At the transition-state theory on HSE06-D3(BJ)//r²SCAN+rVV10 level, the etch step (*Si)2(*SiCl)SnCl → the surface without it + SnCl2(g) (SnCl2 leaving, with its neighbour's Cl; Sn in place of the reacting Si atom) on Si(100)(2×1) with two Cl atoms per dimer (one on each Si) (1.18 nm² cell) (remark: r2SCAN+rVV10 missed its lab check on barriers; a structure isn't fully relaxed; for the first to leave a perfect terrace; the products lie above the transition state; the saddle may be that of another motion) shows a log10(k/s⁻¹) for barrier crossing at 25 °C of -53.7, a log10(k/s⁻¹) for barrier crossing at 250 °C of -24.2 and a log10(k/s⁻¹) for barrier crossing at 600 °C of -8.4.

According to transition-state theory on r²SCAN+rVV10, the reaction O-H* + SiI4 → O-SiI3* + HI (first ligand exchange) on a-SiO2 slab with a surface OH concentration of 4.1 per nm² (1.45 nm² cell) (remark: this method missed its lab check on barriers; one patch of a glass that a learned potential made) has a log10 k for the surface reaction of the adsorbed reactant (k in s⁻¹, 300 °C) of 1.5 and a log10 k for the surface reaction of the adsorbed reactant (k in s⁻¹, 400 °C) of 3.1.

According to transition-state theory on RPBE//r²SCAN+rVV10, the etch step (*N)2SiF2 + HF(g) + HF(g) → (*N)SiF3 + *NH + HF(g) (HF breaking the Si-N back bond, with a second HF as the proton's relay; once the site has reacted with 1 HF) on NH2/NH-terminated a-Si3N4 (4.3 NH2 nm⁻², 4.3 NH nm⁻²) (at the Si that starts bonded to F at 1.59, F at 1.60, N at 1.71 and N at 1.73 Å, whose 1.71 Å bond breaks, 1.16 nm² cell) (remark: r2SCAN+rVV10 missed its lab check on barriers; a higher saddle may lie on the way; a proton is already shared or passed in the adsorbed state; its edge-sharing tetrahedra may be unusually reactive; one patch of a glass that a learned potential made; one site of one small amorphous model; the surface is metastable, as it has a lower form) has a log₁₀ of the surface reaction rate constant k (s⁻¹) from the adsorbed state at 25 °C of -6.3, a log₁₀ of the surface reaction rate constant k (s⁻¹) from the adsorbed state at 250 °C of 1.9 and a log₁₀ of the surface reaction rate constant k (s⁻¹) from the adsorbed state at 600 °C of 6.2.

At the transition-state theory on ωB97M-V//r²SCAN+rVV10 level, the reaction ZnEt2 → ZnEt* + Et* (dissociative adsorption) on clean InP(110) (1.47 nm² cell) (remark: r2SCAN+rVV10 missed its lab check on barriers) shows a log10 k (s⁻¹) for barrier crossing from the adsorbed state, 100 °C of 8.2, a log10 k (s⁻¹) for barrier crossing from the adsorbed state, 200 °C of 9.0, a log10 k (s⁻¹) for barrier crossing from the adsorbed state, 300 °C of 9.5 and a log10 k (s⁻¹) for barrier crossing from the adsorbed state, 400 °C of 9.9.

According to transition-state theory on RPBE//r²SCAN+rVV10, the reaction NH2* → NH* + H* (decomposition of an adsorbed fragment; the group's H moves to a surface N atom that is three or more bonds from its site, and its N atom bonds to a surface In atom that is two bonds from its site) at two bonded surface atoms (In-NH2 and N-H) on otherwise clean InN(10-10) (1.61 nm² cell) (remark: r2SCAN+rVV10 missed its lab check on barriers; the surface rearranged as it relaxed) has a log10 of the rate constant in s⁻¹ at 400 °C of 2.8, a log10 of the rate constant in s⁻¹ at 550 °C of 4.6 and a log10 of the rate constant in s⁻¹ at 700 °C of 5.9.

According to transition-state theory on rev-vdW-DF2//r²SCAN+rVV10, the reaction OH* + HCOOH → O2CH* + H2O (surface group's replacement) on hydroxylated rutile SnO2 (110) surface with terminal and bridging OH densities of 4.7 and 4.7 nm⁻² respectively (1.29 nm² cell) (remark: not checked against measurements; sensitive to the slab's thickness) has a log10 k (s⁻¹) for barrier crossing from the adsorbed state, 300 °C of 3.5 and a log10 k (s⁻¹) for barrier crossing from the adsorbed state, 400 °C of 4.8.

At the transition-state theory on r²SCAN+rVV10 level, the etch step *OH + *OH → *O + H2O(g) (H2O forming from OH and a neighbouring OH; once the site has reacted with 2 HF) on bare monoclinic ZrO2(-111) (1.33 nm² cell) (remark: not checked against measurements; the initial surface may have a lower form; the products lie above the transition state) shows a log10 of the rate constant for crossing the barrier (in s⁻¹) at 25 °C of -11.4, a log10 of the rate constant for crossing the barrier (in s⁻¹) at 250 °C of -0.8 and a log10 of the rate constant for crossing the barrier (in s⁻¹) at 600 °C of 4.9.

At the transition-state theory on rev-vdW-DF2//r²SCAN+rVV10 level, the reaction SiH2CH3* + H* → SiH2* + CH4(g) (elimination from an adsorbed fragment; the group's CH3 leaves with the other site's H) at the two atoms of one dimer (Ge-SiH2CH3 and Ge-H) on H/Ge(001)-(2×1), H-covered everywhere but the reaction site (2.56 nm² cell) (remark: not checked against measurements) shows a log10(k/s⁻¹) from the start of the reaction path at 300 °C of -7.0, a log10(k/s⁻¹) from the start of the reaction path at 400 °C of -4.1 and a log10(k/s⁻¹) from the start of the reaction path at 500 °C of -1.9.

According to transition-state theory on RPBE//r²SCAN+rVV10, the reaction AsH2C(CH3)3(g) → AsHC(CH3)3* + H* (dissociative adsorption; AsHC(CH3)3 goes to the Al atom and H to the Sb atom) at two bonded surface atoms (bare Al and bare Sb) on clean (110) surface of AlSb (1.61 nm² cell) (remark: r2SCAN+rVV10 missed its lab check on barriers) has a log10 k (s⁻¹) for barrier crossing from the adsorbed state, 400 °C of 4.7, a log10 k (s⁻¹) for barrier crossing from the adsorbed state, 550 °C of 6.2 and a log10 k (s⁻¹) for barrier crossing from the adsorbed state, 700 °C of 7.3.

At the transition-state theory on HSE06-D3(BJ)//r²SCAN+rVV10 level, the reaction PH2C(CH3)3(g) → PHC(CH3)3* + H* (dissociative adsorption; PHC(CH3)3 goes to the In atom and H to the As atom) at two bonded surface atoms (bare In and bare As) on clean (110) surface of InAs (1.57 nm² cell) (remark: r2SCAN+rVV10 missed its lab check on barriers) shows a log10 k (s⁻¹) for barrier crossing from the adsorbed state, 400 °C of 1.9, a log10 k (s⁻¹) for barrier crossing from the adsorbed state, 550 °C of 3.9 and a log10 k (s⁻¹) for barrier crossing from the adsorbed state, 700 °C of 5.4.

According to transition-state theory on ωB97M-V//r²SCAN+rVV10, the reaction O-InMe2* + O3 → O-InMe(OOOMe)* (oxidant's insertion; following O-H* + InMe3 → O-InMe2* + CH4; the grafted In is bonded to one O and one OH of the surface) on hydroxylated bixbyite In2O3(111) (3.4 bridging OH nm⁻²) (1.78 nm² cell) (remark: not checked against measurements; a barrierless path may exist; one determinant describes ozone poorly; the saddle may be that of another motion; the surface has already gained unpaired spins) has a log10 k (s⁻¹) for barrier crossing from the adsorbed state, 100 °C of 10.7, a log10 k (s⁻¹) for barrier crossing from the adsorbed state, 200 °C of 11.1, a log10 k (s⁻¹) for barrier crossing from the adsorbed state, 300 °C of 11.4 and a log10 k (s⁻¹) for barrier crossing from the adsorbed state, 400 °C of 11.5.

At the transition-state theory on r²SCAN+rVV10 level, the etch step (*N)(*O)2Si(NH2) + HF(g) + H2O(g) → (*O)2SiF(NH2) + *NH + H2O(g) (HF breaking the Si-N back bond, with H2O as the proton's relay) on a-Si2N2O (1.7 NH2 nm⁻², 3.4 OH nm⁻², 3.4 NH nm⁻²) (at the Si that starts bonded to O at 1.63, O at 1.64, N at 1.71 and N at 1.72 Å, whose 1.72 Å bond breaks, 1.18 nm² cell) (remark: this method missed its lab check on barriers; a higher saddle may lie on the way; its edge-sharing tetrahedra may be unusually reactive; one patch of a glass that a learned potential made; one site of one small amorphous model; the surface is metastable, as it has a lower form) shows a log₁₀ of the surface reaction rate constant k (s⁻¹) from the adsorbed state at 25 °C of -8.9, a log₁₀ of the surface reaction rate constant k (s⁻¹) from the adsorbed state at 250 °C of 0.1 and a log₁₀ of the surface reaction rate constant k (s⁻¹) from the adsorbed state at 600 °C of 4.9.

At the transition-state theory on rev-vdW-DF2//r²SCAN+rVV10 level, the reaction OH* + H2O2 → OOH* + H2O (surface group's replacement) on a-InGaZnO4 slab with a surface OH concentration of 6.9 per nm² (1.16 nm² cell) (remark: not checked against measurements; a higher saddle may lie on the way; one patch of a glass that a learned potential made; the products lie above the transition state) shows a log10 k for the surface reaction of the adsorbed reactant (k in s⁻¹, 400 °C) of 7.7.

At the transition-state theory on r²SCAN+rVV10 level, the etch step (*Ge)(*Si)(*SiH)GeF + HF(g) + H2O(g) → (*Si)(*SiH)GeF2 + *GeH + H2O(g) (HF breaking the Ge-Ge back bond, with H2O as the proton's relay) on H-covered Si0.5Ge0.5(100) surface (2×1, 1 H on each dimer atom) (at the Ge that starts bonded to F at 1.77, Si at 2.40, Si at 2.47 and Ge at 2.44 Å, whose 2.44 Å bond breaks, 1.22 nm² cell) (remark: this method missed its lab check on barriers; one random arrangement of the alloy) shows a log₁₀ of the surface reaction rate constant k (s⁻¹) from the adsorbed state at 25 °C of -14.0, a log₁₀ of the surface reaction rate constant k (s⁻¹) from the adsorbed state at 250 °C of -3.1 and a log₁₀ of the surface reaction rate constant k (s⁻¹) from the adsorbed state at 600 °C of 2.7.

At the transition-state theory on RPBE//r²SCAN+rVV10 level, the reaction O-H* + (O)2Ti(OiPr)2* → (O)3Ti(OiPr)* + iPrOH (later ligand exchange; following O-H* + Ti(OiPr)4 → O-Ti(OiPr)3* + iPrOH and then O-H* + O-Ti(OiPr)3* → (O)2Ti(OiPr)2* + iPrOH; the grafted Ti is bonded to two O and one OH of the surface) on hydroxylated α-Al2O3(0001), with 15.3 bridging OH per nm² (1.37 nm² cell) (remark: r2SCAN+rVV10 missed its lab check on barriers; the products lie above the transition state) shows a log₁₀(k/s⁻¹) from the initial state at 100 °C of 8.4, a log₁₀(k/s⁻¹) from the initial state at 200 °C of 9.3, a log₁₀(k/s⁻¹) from the initial state at 300 °C of 9.9 and a log₁₀(k/s⁻¹) from the initial state at 400 °C of 10.4.

At the transition-state theory on HSE06-D3(BJ)//r²SCAN+rVV10 level, the ligand transfer F* + Al(C2H5)3 → C2H5* + AlF(C2H5)2, which hands C2H5 to a top Al atom (originally bonded to 6 F) on sixfold-coordinated site on the α-AlF3 (01-12) surface (1.92 nm² cell) (remark: r2SCAN+rVV10 missed its lab check on barriers; a higher saddle may lie on the way; a lower path may exist; the products lie above the transition state) shows a log10 k (k in s⁻¹) at 150 °C, starting from the adsorbed state of -2.6, a log10 k (k in s⁻¹) at 250 °C, starting from the adsorbed state of 0.3 and a log10 k (k in s⁻¹) at 350 °C, starting from the adsorbed state of 2.4.

According to transition-state theory on r²SCAN+rVV10, the reaction N-H* + SiH3(NiPr2) → N-SiH3* + HNiPr2 (first ligand exchange) on aminated monoclinic HfO2(001), with 3.8 bridging NH2 and 3.8 bridging OH per nm² (1.06 nm² cell) (remark: this method missed its lab check on barriers; the products lie above the transition state) has a log10 k for the surface reaction of the adsorbed reactant (k in s⁻¹, 100 °C) of -0.3, a log10 k for the surface reaction of the adsorbed reactant (k in s⁻¹, 200 °C) of 2.3, a log10 k for the surface reaction of the adsorbed reactant (k in s⁻¹, 300 °C) of 3.9 and a log10 k for the surface reaction of the adsorbed reactant (k in s⁻¹, 400 °C) of 5.1.

At the transition-state theory on rev-vdW-DF2//r²SCAN+rVV10 level, the reaction OH* + NH3 → NH2* + H2O (surface group's replacement) on hydroxylated anatase TiO2(001), with 4.7 terminal OH per nm² (1.28 nm² cell) (remark: not checked against measurements; a barrierless path may exist; the barrier may be largely the molecule's release from another site; the products lie above the transition state) shows a log10 k (s⁻¹) for barrier crossing from the adsorbed state, 300 °C of 2.8 and a log10 k (s⁻¹) for barrier crossing from the adsorbed state, 400 °C of 4.3.

At the transition-state theory on r²SCAN+rVV10 level, the ligand transfer F* + SiCl2(CH3)2 → Cl* + SiFCl(CH3)2, which hands Cl to the added Zn atom (originally bonded to 5 F) on ZnF2(110) plus one ZnF2 unit (1.65 nm² cell) (remark: this method missed its lab check on barriers; the products lie above the transition state) shows a log10 k (k in s⁻¹) at 150 °C, starting from the adsorbed state of 9.6, a log10 k (k in s⁻¹) at 250 °C, starting from the adsorbed state of 10.0 and a log10 k (k in s⁻¹) at 350 °C, starting from the adsorbed state of 10.2.

According to transition-state theory on RPBE//r²SCAN+rVV10, the ligand transfer F* + Hacac → acac* + HF, which hands acac to a top Ga atom (originally bonded to 5 F) on amorphous GaF3 (a-GaF3) (1.39 nm² cell) (remark: r2SCAN+rVV10 missed its lab check on barriers; a lower path may exist; one site of one small amorphous model; the products lie above the transition state) has a log10 k (k in s⁻¹) at 150 °C, starting from the adsorbed state of 4.9, a log10 k (k in s⁻¹) at 250 °C, starting from the adsorbed state of 6.5 and a log10 k (k in s⁻¹) at 350 °C, starting from the adsorbed state of 7.5.